Simulation summary

| compound | space group | case | theory | computed bandgap energy [eV] |
|---|---|---|---|---|
| FrICl2 | #166 | - | r2SCAN meta-GGA | 2.55 |
| Ti2W (1 1 0) surface | #139 | 13.5 Å film | GGA-PBEsol | 0.00 |